Computed values

LDA predicts that a (010)-oriented surface of monoclinic C3CaCd2N6 [C2/m] (film thickness 10.7 Å) has an electron affinity χ of 3.06 eV.
PBE+D3(BJ) predicts that a 2D form of monoclinic Cl2HfP2Zr [Pm] (1 ML) has a cleavage energy E_cl of 0.36 J m⁻².
PBEsol predicts that a neutral Si_i center in tetragonal diplatinum silicide [I4/mmm] (simulation box of 24 atoms) has a maximum host-atom displacement Δr_max of 0.140 Å.
PBEsol predicts that a Si_Sb center (next to 1 B) in monoclinic AlB2In3Sb6 [P2] (1/12 substitution) (remark: doubtful) has a DOS near E_F (about ±0.4 eV) of 0.181 states/eV per atom.
PBE predicts that a (001)-oriented surface of rutile vanadium dioxide [P4_2/mnm] (film thickness 4.3 Å) has a mean nearest-neighbour (NN) spacing of 1.809 Å, a height difference between the highest and lowest nuclei in the film of 2.757 Å and a min. internuclear distance of 1.797 Å.
HSE06@PBE predicts that a 2D form of rhombohedral BiSbTe3 [R3m] (1 ML) (remark: doubtful) has an electron affinity χ of 4.07 eV.
PBEsol predicts that a neutral Va_Ta center in rhombohedral Li2NbO6Ta [R3] (40-atom host supercell, chemical potentials taken from the elemental phases) has a defect formation enthalpy ΔH_f of 18.04 eV.
PBE0 predicts that a Bi_Ge center (4-fold site) in orthorhombic ordered Ge1.5Si1.5N4 [Imm2] (1/6 substitution) (remark: doubtful) has a total spin moment per cell of 0.000 μ_B and a largest atomic spin magnetic moment of 0.000 μ_B.